Computed values

pristine Mo(110), band of the bend of SiH bonded to three Mo (the higher in wavenumber of 2 such; one mode per cell) at the reacting site after the step SiH3(NiPr2) → SiH3* + NiPr2*, supercell cross-section 1.1 nm² by rev-vdW-DF2 (remark: such values missed their lab check in r2SCAN+rVV10; the product may have lower forms) → harmonic wavenumber 630 cm-1